Computed values

At the DFT (r2SCAN) level, cubic Ba$_6$Sr$_2$Pt (space group Fm$\bar{3}$m, no. 225) shows an average QTAIM charge of Ba of 0.63 e, an average QTAIM charge of Sr of -0.81 e and an average QTAIM charge of Pt of -2.04 e.